Calculated properties

transition-state theory on optB88-vdW//r2SCAN+rVV10 predicts that MoO2Cl2 adsorbed on a full inhibitor layer of pyrrole (bound by pyrrole → C4H4N* + ½ H2; 3.9 per nm²), less one molecule per cell, on clean (100) surface of TiN (in-plane cell area 1.78 nm², pressure of the gas 10 Pa) (remark: not checked against measurements; with estimated vibrations) has a log10 of the equilibrium fractional coverage by the intact molecule at 400 °C, ignoring reactions of 0.0.